Formula	Space group	Theory	Im ε_inter at ħω = 0.5 eV	Im ε_inter at ħω = 0.75 eV	Im ε_inter at ħω = 1 eV	Im ε_inter at ħω = 1.25 eV	Im ε_inter at ħω = 1.5 eV	Im ε_inter at ħω = 2 eV
orthorhombic NiFe3Ti4	Pmmm	r²SCAN	33	31	29	26	25	22
monoclinic Ba2SbAs	Cm	r2SCAN+rVV10	1.0	1.6	4.7	5.2	5.8	5.9
monoclinic AlSc6P2Se3	C2/m	r²SCAN	29	19	18	16	13	9.5
orthorhombic BiPd2Ca2	Immm	r²SCAN	9.7	9.3	12	15	20	18